Calculations on trigonal RbGaPH in P3m1 with DFT-r2SCAN yield an energy of formation of -0.47 eV/atom.